* Ni5GaSe2 in #139: MS0 density of states within about 0.2 eV of the Fermi level 0.479 states/eV per atom
* SrPtZn in Pnma, (010) surface, 6.7 Å film: AM05 density of states within about 0.2 eV of the Fermi level 0.344 states/eV per atom
* HfPtPd2 in #139, (100) slab, t_film = 5.9 Å: HSE density of states within about 0.2 eV of the Fermi level 0.337 states/eV per atom
* Co2ZnAl3 in P4/mmm, (101) surface, 5.5 Å film: HSE density of states within about 0.2 eV of the Fermi level 0.348 states/eV per atom, spin polarisation near the Fermi level -2.48 %, largest spin moment on one atom 1.773 μB